First-principles data

## Pb3TiO6 (R3), (10-11) surface
r2SCAN+rVV10 results
semi-local DFT ionization potential (IP): 5.07 eV
electron affinity Eea calculated with a semilocal XC functional: 3.37 eV

## PbCuAsS3 (Pmn21), (110) surface
r2SCAN+rVV10 results
semi-local DFT ionization potential (IP): 5.11 eV
electron affinity Eea calculated with a semilocal XC functional: 4.09 eV

## BeInF5 (P-1), (01-1) surface, against: InP
r2SCAN+rVV10 results
semi-local DFT ionization potential (IP): 11.10 eV
electron affinity Eea calculated with a semilocal XC functional: 4.87 eV

## Na2B3N3S (P321), (0001) surface
r2SCAN+rVV10 results
semi-local DFT ionization potential (IP): 3.58 eV
electron affinity Eea calculated with a semilocal XC functional: 1.02 eV

## ZrGeO4 (I4_1/a), (001) surface
r2SCAN+rVV10 results
semi-local DFT ionization potential (IP): 7.97 eV
electron affinity Eea calculated with a semilocal XC functional: 3.36 eV

## Tl3NbS4 (I-43m), (110) surface
r2SCAN+rVV10 results
semi-local DFT ionization potential (IP): 5.58 eV
electron affinity Eea calculated with a semilocal XC functional: 2.98 eV

## wurtzite AlSb, (10-10) surface
r2SCAN+rVV10 results
semi-local DFT ionization potential (IP): 4.97 eV
electron affinity Eea calculated with a semilocal XC functional: 3.59 eV
experiment: AlSb (F-43m): ionisation energy 5.2 eV; AlSb (zincblende, F-43m): electron affinity 3.65 eV

## InSiS3 (C2/m), (001) surface
r2SCAN+rVV10 results
semi-local DFT ionization potential (IP): 6.34 eV
electron affinity Eea calculated with a semilocal XC functional: 4.40 eV

## Rb3Cu3As2 (R-3m), (0001) surface, atoms: as cut
r2SCAN+rVV10 results
semi-local DFT ionization potential (IP): 1.71 eV
electron affinity Eea calculated with a semilocal XC functional: 0.12 eV

## ZnAl2Te4 (I-4), (102) surface
r2SCAN+rVV10 results
semi-local DFT ionization potential (IP): 5.65 eV
electron affinity Eea calculated with a semilocal XC functional: 3.75 eV

## InSnF3 (R-3), (0001) surface, against: Si
r2SCAN+rVV10 results
semi-local DFT ionization potential (IP): 5.12 eV
electron affinity Eea calculated with a semilocal XC functional: 2.87 eV